{"formula": "cubic perovskite NiKF3", "xc": "PBE+D3", "elastic constant C33 [GPa]": 150, "elastic constant C44 [GPa]": 34.3, "elastic constant C66 [GPa]": 34.3}